Relaxed structures from a DFT study of these cases:
- H2O adsorbed on a full inhibitor layer of butanoic acid (bound by nPrCOOH → C4H7O* + O* + ½ H2; 4.0 per nm²) on bare W(110)
- the reaction C4H7O* + H2O → C4H8O + OH* at a full inhibitor layer of butanoic acid (bound by nPrCOOH → C4H7O* + O* + ½ H2; 4.0 per nm²) on bare W(110)

They can include metastable forms and reference structures, such as a clean host or a free molecule. Learned potentials proposed many of the starting structures, and made any amorphous part.

A slab (C24H44O13W84), relaxed in r2SCAN+rVV10 with the first 42 atoms held:
165
Lattice="12.9382 0 0 -5.9863 11.47 0 0 0 27.5" pbc="T T F"
W 3.862 0.273 6
W 11.586 0.819 6
W 6.373 1.365 6
W 1.159 1.912 6
W 8.883 2.458 6
W 3.669 3.004 6
W -1.545 3.55 6
W 6.179 4.096 6
W 0.965 4.643 6
W 8.69 5.189 6
W 3.476 5.735 6
W -1.738 6.281 6
W 5.986 6.827 6
W 0.772 7.374 6
W 8.497 7.92 6
W 3.283 8.466 6
W -1.931 9.012 6
W 5.793 9.558 6
W 0.579 10.104 6
W -4.635 10.651 6
W 3.09 11.197 6
W 0 0 8.235
W 7.724 0.546 8.235
W 2.51 1.092 8.235
W 10.235 1.639 8.235
W 5.021 2.185 8.235
W -0.193 2.731 8.235
W 7.531 3.277 8.235
W 2.317 3.823 8.235
W 10.042 4.37 8.235
W 4.828 4.916 8.235
W -0.386 5.462 8.235
W 7.338 6.008 8.235
W 2.124 6.554 8.235
W -3.09 7.101 8.235
W 4.635 7.647 8.235
W -0.579 8.193 8.235
W 7.145 8.739 8.235
W 1.931 9.285 8.235
W -3.283 9.832 8.235
W 4.441 10.378 8.235
W -0.772 10.924 8.235
W 1.155 1.888 10.445
W -1.54 3.54 10.442
W 3.87 0.273 10.504
W 11.585 0.816 10.491
W 6.358 1.358 10.499
W 8.875 2.452 10.488
W 3.682 3.002 10.478
W 6.191 4.102 10.473
W 0.974 4.629 10.472
W 8.697 5.18 10.467
W 3.505 5.742 10.47
W -1.749 6.255 10.479
W 5.992 6.845 10.471
W 0.776 7.387 10.484
W 8.483 7.893 10.488
W 3.236 8.482 10.474
W -1.956 9.02 10.477
W 5.79 9.554 10.475
W 0.565 10.086 10.507
W -4.66 10.646 10.456
W 3.057 11.18 10.476
W 10.194 1.616 12.558
W 2.314 3.75 12.575
W 4.818 4.993 12.642
W -0.375 5.486 12.603
W -3.404 9.731 12.621
W 0.088 0.07 12.707
W 7.614 0.472 12.728
W 2.537 1.049 12.683
W -0.262 2.72 12.699
W 7.622 3.328 12.651
W 10.083 4.309 12.731
W 7.228 6.01 12.71
W 2.127 6.445 12.738
W -3.039 7.085 12.665
W 4.532 7.741 12.679
W -0.602 8.07 12.71
W 7.085 8.797 12.729
W 4.503 10.367 12.708
W -0.83 10.87 12.683
W 5.069 2.268 12.777
W 1.902 9.275 12.857
O 4.222 0.789 13.882
O 6.814 1.916 13.905
O -1.149 4.094 13.92
O 3.161 5.01 13.915
O 3.013 7.842 13.939
O 6.132 10.213 13.978
O 9.39 0.403 14.066
O 1.457 2.545 14.165
C 8.269 4.751 14.22
O 9.416 5.64 14.183
C 0.602 6.845 14.239
C 5.626 6.76 14.235
C -2.4 8.446 14.236
O -1.93 9.779 14.15
C 0.799 1.293 14.296
O 6.93 7.365 14.277
O 0.584 8.299 14.35
C 2.93 10.52 14.304
O 4.687 3.069 15.041
H 3.933 3.688 15.062
H 4.373 2.213 15.372
H 0.641 5.14 15.496
C 7.985 4.363 15.644
C 0.359 6.195 15.581
H 4.093 6.249 15.608
C 5.171 6.418 15.636
C 0.604 0.969 15.749
H 9.145 2.563 15.652
H 7.026 3.839 15.674
C -2.679 8.158 15.689
H -4.661 8.988 15.743
H -0.708 6.202 15.837
H -2.999 7.122 15.809
C 2.931 10.262 15.778
H -5.726 11.404 15.828
H 2.894 9.181 15.931
H 11.577 1.811 15.953
H 5.629 5.492 15.999
H -3.393 10.136 16.148
H 0.819 10.5 16.09
H 1.582 1.031 16.248
H 10.032 3.97 16.219
H 7.882 5.282 16.239
H -1.728 8.28 16.227
H 5.144 8.502 16.177
H 3.874 10.634 16.204
H 7.717 0.523 16.25
H -0.071 2.94 16.314
C 9.06 3.468 16.265
C -3.721 9.103 16.293
C -0.388 1.902 16.448
H 2.205 6.92 16.399
C 1.746 10.925 16.491
C 5.495 7.558 16.608
C 1.159 6.844 16.709
H 6.579 7.651 16.698
H 0.808 7.869 16.856
H 7.734 2.612 17.748
C 8.715 3.092 17.699
C -3.944 8.829 17.773
C -0.515 1.573 17.929
H 1.443 5.04 17.879
H 3.79 7.304 17.929
H 8.671 7.797 17.939
C 1.038 6.049 18.001
C 4.88 7.334 17.981
C 1.82 10.724 17.998
H 12.041 0.559 18.075
H 9.445 2.394 18.114
H -4.713 9.486 18.185
H 8.687 3.973 18.345
H -0.009 5.949 18.302
H -3.027 8.983 18.347
H 1.842 9.661 18.251
H 0.455 1.636 18.429
H 11.745 2.264 18.432
H 5.216 6.386 18.413
H 2.724 11.18 18.41
H 0.961 11.17 18.504
H 5.158 8.132 18.673
H 1.576 6.526 18.822

A slab (C24H44O13W84), relaxed in r2SCAN+rVV10 with the first 42 atoms held:
165
Lattice="12.9382 0 0 -5.9863 11.47 0 0 0 27.5" pbc="T T F"
W 3.862 0.273 6
W 11.586 0.819 6
W 6.373 1.365 6
W 1.159 1.912 6
W 8.883 2.458 6
W 3.669 3.004 6
W -1.545 3.55 6
W 6.179 4.096 6
W 0.965 4.643 6
W 8.69 5.189 6
W 3.476 5.735 6
W -1.738 6.281 6
W 5.986 6.827 6
W 0.772 7.374 6
W 8.497 7.92 6
W 3.283 8.466 6
W -1.931 9.012 6
W 5.793 9.558 6
W 0.579 10.104 6
W -4.635 10.651 6
W 3.09 11.197 6
W 0 0 8.235
W 7.724 0.546 8.235
W 2.51 1.092 8.235
W 10.235 1.639 8.235
W 5.021 2.185 8.235
W -0.193 2.731 8.235
W 7.531 3.277 8.235
W 2.317 3.823 8.235
W 10.042 4.37 8.235
W 4.828 4.916 8.235
W -0.386 5.462 8.235
W 7.338 6.008 8.235
W 2.124 6.554 8.235
W -3.09 7.101 8.235
W 4.635 7.647 8.235
W -0.579 8.193 8.235
W 7.145 8.739 8.235
W 1.931 9.285 8.235
W -3.283 9.832 8.235
W 4.441 10.378 8.235
W -0.772 10.924 8.235
W 1.151 1.888 10.447
W -1.539 3.543 10.444
W 3.865 0.263 10.503
W 11.58 0.815 10.495
W 6.354 1.36 10.498
W 8.877 2.455 10.486
W 3.674 3.001 10.464
W 6.196 4.108 10.458
W 0.972 4.628 10.473
W 8.694 5.181 10.46
W 3.515 5.737 10.475
W -1.739 6.266 10.484
W 5.995 6.839 10.48
W 0.788 7.384 10.473
W 8.487 7.897 10.483
W 3.239 8.478 10.469
W -1.952 9.022 10.48
W 5.787 9.551 10.48
W 0.564 10.083 10.52
W -4.659 10.645 10.462
W 3.054 11.182 10.485
W 10.192 1.621 12.565
W 2.313 3.758 12.572
W -0.371 5.496 12.614
W -3.093 7.106 12.618
W 0.078 0.068 12.702
W 7.611 0.465 12.74
W 2.535 1.064 12.676
W 5.124 2.234 12.667
W -0.263 2.723 12.702
W 7.611 3.345 12.65
W 10.083 4.318 12.717
W 4.81 4.929 12.676
W 7.212 6.013 12.714
W 2.128 6.443 12.721
W 4.554 7.726 12.678
W -0.6 8.074 12.73
W 7.106 8.801 12.744
W -3.381 9.715 12.655
W 4.493 10.361 12.713
W -0.852 10.888 12.715
W 1.921 9.261 12.857
O 4.222 0.881 13.874
O 6.782 1.946 13.899
O -1.159 4.11 13.917
O 3.153 5.032 13.902
O 3.024 7.828 13.928
O 6.121 10.202 13.971
O 9.421 0.397 14.078
O 1.472 2.538 14.148
O 9.36 5.678 14.145
C 8.281 4.723 14.221
C 0.613 6.856 14.249
C -2.196 8.515 14.211
O -2.035 9.935 14.214
C 0.807 1.29 14.29
C 5.629 6.793 14.257
O 6.941 7.357 14.295
C 2.826 10.59 14.318
O 0.631 8.3 14.362
H 4.328 2.248 15.52
H 3.781 3.677 15.454
H 0.801 5.143 15.479
H 4.13 6.136 15.615
C 0.446 6.174 15.589
C 5.18 6.427 15.65
C -2.438 8.077 15.632
C 0.645 0.964 15.745
H 9.191 2.563 15.674
H 7.057 3.824 15.703
C 8.014 4.354 15.651
H -2.608 7 15.668
H -4.499 8.68 15.72
C 2.726 10.354 15.793
H -5.692 11.402 15.832
O 4.459 3.136 15.88
H -0.611 6.097 15.868
H 11.63 1.825 15.997
H 5.732 5.563 16.03
H 2.629 9.279 15.96
H 0.613 10.692 15.974
H 7.563 0.675 16.172
H 1.636 1.02 16.217
H 10.076 3.989 16.196
H 7.914 5.282 16.232
H -1.507 8.278 16.183
H 4.783 8.461 16.22
H 0.004 2.944 16.314
C 9.108 3.48 16.27
C -3.593 8.805 16.323
H 3.66 10.687 16.268
H 2.256 6.995 16.409
H -3.378 9.877 16.354
C 1.533 11.081 16.426
C -0.32 1.91 16.465
C 5.359 7.613 16.603
H 6.406 7.924 16.597
C 1.217 6.851 16.72
H 0.804 7.85 16.888
C 8.791 3.131 17.717
H 8.854 7.209 17.706
C -3.826 8.272 17.729
H 7.81 2.657 17.795
H 1.627 5.053 17.861
C 1.5 10.9 17.936
C -0.408 1.597 17.952
C 1.145 6.025 17.996
C 4.933 7.265 18.022
H 12.154 0.585 18.12
H 9.53 2.442 18.131
H 3.889 6.949 18.058
H 8.295 8.8 18.225
H 1.459 9.842 18.206
H 8.777 4.025 18.345
H 0.106 5.844 18.285
H -2.932 8.382 18.348
H 0.575 1.669 18.424
H 5.536 6.445 18.42
H 2.393 11.325 18.401
H 0.63 11.393 18.374
H -1.073 2.294 18.464
H 5.047 8.121 18.691
H 1.638 6.527 18.831

A slab (C24H42O12W84), relaxed in r2SCAN+rVV10 with the first 42 atoms held:
162
Lattice="12.9382 0 0 -5.9863 11.47 0 0 0 27.5" pbc="T T F"
W 3.862 0.273 6
W 11.586 0.819 6
W 6.373 1.365 6
W 1.159 1.912 6
W 8.883 2.458 6
W 3.669 3.004 6
W -1.545 3.55 6
W 6.179 4.096 6
W 0.965 4.643 6
W 8.69 5.189 6
W 3.476 5.735 6
W -1.738 6.281 6
W 5.986 6.827 6
W 0.772 7.374 6
W 8.497 7.92 6
W 3.283 8.466 6
W -1.931 9.012 6
W 5.793 9.558 6
W 0.579 10.104 6
W -4.635 10.651 6
W 3.09 11.197 6
W 0 0 8.235
W 7.724 0.546 8.235
W 2.51 1.092 8.235
W 10.235 1.639 8.235
W 5.021 2.185 8.235
W -0.193 2.731 8.235
W 7.531 3.277 8.235
W 2.317 3.823 8.235
W 10.042 4.37 8.235
W 4.828 4.916 8.235
W -0.386 5.462 8.235
W 7.338 6.008 8.235
W 2.124 6.554 8.235
W -3.09 7.101 8.235
W 4.635 7.647 8.235
W -0.579 8.193 8.235
W 7.145 8.739 8.235
W 1.931 9.285 8.235
W -3.283 9.832 8.235
W 4.441 10.378 8.235
W -0.772 10.924 8.235
W 1.151 1.888 10.449
W -1.538 3.544 10.443
W 3.864 0.263 10.502
W 11.581 0.814 10.495
W 6.354 1.36 10.497
W 8.877 2.455 10.486
W 3.673 3.001 10.466
W 6.197 4.108 10.459
W 0.974 4.627 10.475
W 8.695 5.181 10.46
W 3.516 5.738 10.474
W -1.739 6.266 10.484
W 5.994 6.839 10.482
W 0.789 7.384 10.472
W 8.486 7.896 10.483
W 3.24 8.478 10.471
W -1.953 9.022 10.479
W 5.787 9.551 10.481
W 0.564 10.083 10.519
W -4.659 10.644 10.462
W 3.054 11.183 10.484
W 10.191 1.622 12.564
W 7.609 3.345 12.648
W 2.315 3.759 12.577
W -0.37 5.497 12.614
W -3.095 7.107 12.619
W 0.077 0.064 12.701
W 7.609 0.467 12.74
W 2.538 1.064 12.677
W 5.125 2.234 12.67
W -0.264 2.722 12.701
W 10.082 4.316 12.716
W 4.808 4.924 12.679
W 7.211 6.011 12.719
W 2.128 6.447 12.717
W 4.555 7.727 12.681
W -0.603 8.074 12.731
W 7.106 8.8 12.745
W -3.38 9.713 12.655
W 4.49 10.363 12.715
W -0.853 10.888 12.713
W 1.919 9.263 12.854
O 4.224 0.877 13.859
O 6.781 1.949 13.907
O -1.158 4.111 13.916
O 3.153 5.046 13.886
O 3.024 7.831 13.927
O 6.118 10.199 13.972
O 9.424 0.398 14.08
O 1.464 2.536 14.143
O 9.378 5.679 14.148
C 8.297 4.727 14.22
C 0.615 6.858 14.247
C -2.195 8.517 14.213
O -2.035 9.937 14.214
C 0.804 1.288 14.287
C 5.631 6.778 14.254
O 6.939 7.358 14.298
C 2.814 10.599 14.317
O 0.632 8.303 14.36
H 0.8 5.146 15.481
H 9.256 2.562 15.641
H 4.18 6.007 15.617
C 0.45 6.179 15.588
C 5.196 6.401 15.648
C -2.445 8.084 15.635
C 0.653 0.957 15.743
H 7.113 3.791 15.711
C 8.059 4.338 15.652
H -2.615 7.007 15.674
H -4.506 8.691 15.702
C 2.692 10.365 15.791
H -5.703 11.402 15.827
H -0.607 6.109 15.871
H 0.576 10.7 15.938
H 11.658 1.847 16.043
H 5.837 5.607 16.045
H 2.591 9.29 15.955
H 7.52 0.682 16.157
H 1.653 0.988 16.197
C 9.173 3.473 16.245
H 10.132 3.995 16.155
H 7.954 5.256 16.247
H -1.518 8.288 16.191
H 4.58 8.38 16.207
H 0.056 2.945 16.328
C -3.605 8.815 16.313
H -3.388 9.886 16.344
H 3.62 10.696 16.279
H 2.272 6.972 16.409
C 1.488 11.087 16.407
C -0.28 1.916 16.486
H 6.267 8.047 16.54
C 5.264 7.614 16.582
C 1.228 6.857 16.715
H 0.835 7.867 16.862
C 8.892 3.11 17.696
H 8.822 7.224 17.695
C -3.856 8.286 17.718
H 7.925 2.61 17.791
H 1.576 5.068 17.891
C 1.429 10.899 17.915
C -0.336 1.603 17.974
C 1.125 6.058 18.006
C 4.921 7.239 18.017
H 9.654 2.435 18.09
H 3.935 6.774 18.082
H 12.218 0.596 18.151
H 8.261 8.818 18.202
H 1.395 9.838 18.177
H 8.87 3.999 18.331
H 0.08 5.913 18.292
H -2.969 8.397 18.347
H 0.545 11.377 18.339
H 0.66 1.661 18.422
H 5.647 6.526 18.417
H 2.309 11.331 18.4
H -0.978 2.307 18.505
H 4.922 8.116 18.668
H 1.629 6.561 18.833

A slab (C20H36O12W84), relaxed in r2SCAN+rVV10 with the first 42 atoms held:
152
Lattice="12.9382 0 0 -5.9863 11.47 0 0 0 27.5" pbc="T T F"
W 3.862 0.273 6
W 11.586 0.819 6
W 6.373 1.365 6
W 1.159 1.912 6
W 8.883 2.458 6
W 3.669 3.004 6
W -1.545 3.55 6
W 6.179 4.096 6
W 0.965 4.643 6
W 8.69 5.189 6
W 3.476 5.735 6
W -1.738 6.281 6
W 5.986 6.827 6
W 0.772 7.374 6
W 8.497 7.92 6
W 3.283 8.466 6
W -1.931 9.012 6
W 5.793 9.558 6
W 0.579 10.104 6
W -4.635 10.651 6
W 3.09 11.197 6
W 0 0 8.235
W 7.724 0.546 8.235
W 2.51 1.092 8.235
W 10.235 1.639 8.235
W 5.021 2.185 8.235
W -0.193 2.731 8.235
W 7.531 3.277 8.235
W 2.317 3.823 8.235
W 10.042 4.37 8.235
W 4.828 4.916 8.235
W -0.386 5.462 8.235
W 7.338 6.008 8.235
W 2.124 6.554 8.235
W -3.09 7.101 8.235
W 4.635 7.647 8.235
W -0.579 8.193 8.235
W 7.145 8.739 8.235
W 1.931 9.285 8.235
W -3.283 9.832 8.235
W 4.441 10.378 8.235
W -0.772 10.924 8.235
W 1.145 1.888 10.447
W -1.53 3.545 10.449
W 3.86 0.263 10.49
W 11.579 0.817 10.479
W 6.358 1.348 10.515
W 8.884 2.461 10.473
W 3.675 2.995 10.473
W 6.2 4.105 10.465
W 0.989 4.636 10.477
W 8.698 5.179 10.463
W 3.52 5.743 10.472
W -1.737 6.266 10.486
W 5.994 6.836 10.473
W 0.794 7.391 10.472
W 8.48 7.898 10.476
W 3.236 8.478 10.471
W -1.953 9.025 10.487
W 5.772 9.554 10.483
W -4.663 10.649 10.474
W 3.052 11.18 10.452
W 0.558 10.087 10.551
W 10.173 1.56 12.547
W 2.319 3.766 12.57
W -0.358 5.487 12.6
W -3.117 7.111 12.617
W 0.028 0.09 12.712
W 7.732 0.555 12.723
W 2.545 1.035 12.679
W 5.111 2.23 12.679
W -0.253 2.739 12.698
W 7.62 3.336 12.654
W 10.09 4.312 12.722
W 4.823 4.933 12.68
W 7.22 6 12.719
W 2.16 6.489 12.725
W 4.555 7.724 12.677
W -0.632 8.052 12.75
W 7.111 8.792 12.745
W -3.386 9.703 12.669
W 4.454 10.422 12.693
W -0.919 10.853 12.764
W 1.877 9.239 12.864
O 4.197 0.902 13.899
O 6.779 1.947 13.891
O -1.151 4.106 13.913
O 3.143 5.062 13.878
O 6.03 10.129 13.926
O 3.059 7.908 13.966
O 1.524 2.486 14.117
O 0.839 10.743 14.122
C 8.308 4.738 14.22
O 9.407 5.676 14.153
C 5.614 6.734 14.241
C 0.627 6.808 14.235
C -2.17 8.493 14.233
C 0.822 1.26 14.282
O 6.915 7.349 14.282
O 0.64 8.248 14.342
O -2.126 9.929 14.278
H 0.795 10.845 15.082
H 0.873 5.101 15.456
H 9.298 2.561 15.604
H 4.22 5.901 15.635
C 0.509 6.127 15.58
C 5.195 6.39 15.648
H -2.429 6.91 15.649
C -2.381 7.999 15.642
C 0.707 0.935 15.742
H 7.146 3.782 15.719
C 8.09 4.33 15.651
H 8.437 8.306 15.75
H -5.695 11.397 15.839
H -0.538 6.036 15.89
H 11.766 1.921 16.084
H 10.172 3.997 16.113
H 5.908 5.68 16.079
H 1.719 0.918 16.168
C 9.219 3.468 16.218
H -1.481 8.287 16.208
H 4.336 8.29 16.19
H 0.224 2.95 16.336
H 7.991 5.242 16.257
C -3.617 8.568 16.338
H 2.341 6.934 16.368
H 6.075 8.205 16.418
H -3.556 9.66 16.355
C -0.161 1.94 16.505
C 5.146 7.64 16.537
C 1.305 6.807 16.692
H 0.909 7.813 16.859
C 8.974 3.095 17.673
H 9.098 6.934 17.747
H 8.021 2.573 17.786
H 1.68 5.006 17.841
C -3.761 8.026 17.753
C -0.197 1.637 17.996
C 1.231 5.994 17.977
C 4.95 7.268 18
H 9.761 2.442 18.053
H 4.048 6.667 18.138
H 12.318 0.648 18.187
H 8.283 8.419 18.241
H 8.941 3.984 18.308
H 0.192 5.844 18.285
H 0.809 1.656 18.422
H 5.795 6.68 18.367
H -2.899 8.29 18.372
H -0.799 2.371 18.534
H 4.861 8.155 18.63
H 1.752 6.488 18.799
